Calculated properties

Crystal; Space group; Theory; Electronic density of states near the Fermi level (within about 0.2 eV) [states/eV per atom]
Hf2NiSi2; P4/mbm, no. 127; r2SCAN; 0.355